Crystal	Symmetry	Case	Functional	Remark	net spin within the atom's Voronoi cell [electrons]
3C-SiC	F-43m	Mo on Si's site, 3C polytype, charge +1, spin 1/2, about D2d symmetry, nucleus: Si with 4 C at 1.88 to 1.89 Å, 5.34 Å from the atom with the most spin, mean of 8 alike	DD-PBE0 on HSE06 geometries	-	0.000
monoclinic zirconia	-	lead at the zirconium position (PbZr), charge -1, spin 1/2, about C1 symmetry, nucleus: Pb with 7 O at 2.17 to 2.48 Å, part of the defect and with the most spin	r²SCAN on HSE06 geometries	this charge is never the stable one	0.314